Simulation summary

LDA gives TlP6Br (Pc) a net moment of 0.00 μB per atom.
r2SCAN predicts that monoclinic Mn2NF (No. 8) has a net moment of 0.00 μB per atom.
r2SCAN gives rhombohedral Zn2AlCr3Se8 (No. 166) a net moment of 0.00 μB per atom.
r2SCAN+U gives orthorhombic Cs2V2Br5F (No. 38) a net moment of 0.00 μB per atom.
r2SCAN predicts that orthorhombic ScNiPb (No. 62) has a net moment of 0.00 μB per atom.
HSEsol predicts that double perovskite Cs2AgAuCl6 (No. 139) has a net moment of 0.00 μB per atom.
r2SCAN+rVV10 gives triclinic MgFeO2(OH)2 (No. 1) a net moment of 0.00 μB per atom.
r2SCAN gives cubic CaPd3S4 (No. 223) a net moment of 0.00 μB per atom.
r2SCAN predicts that trigonal CaEu3Si2O8 (No. 164) has a net moment of 1.50 μB per atom.
r2SCAN predicts that monoclinic Mg3SiS4Br2 (No. 4) has a net moment of 0.00 μB per atom.
r2SCAN+U gives Mn2F5 (Immm) a net moment of 0.00 μB per atom.
PBE gives rhombohedral Ni2B3S3 (No. 148) a net moment of 0.00 μB per atom.
HSE06 gives Na2TiO3 (C2/m) a net moment of 0.00 μB per atom.
r2SCAN predicts that hexagonal ThIrZn (No. 189) has a net moment of 0.00 μB per atom.
r2SCAN gives monoclinic RbAgHfF6 (No. 9) a net moment of 0.00 μB per atom.
r2SCAN gives rhombohedral Na3Ag2Au7 (No. 166) a net moment of 0.00 μB per atom.